{"compound": "ZrAg2Au", "space_group": "I4/mmm", "method": "r2SCAN", "elastic modulus C13 [GPa]": 117.7, "elastic modulus C33 [GPa]": 147.0, "elastic modulus C44 [GPa]": 65.95, "isotropic Poisson ratio (VRH)": 0.368, "longitudinal sound velocity vl (polycrystalline) [km/s]": 3.997, "isotropic aggregate VS [km/s]": 1.825}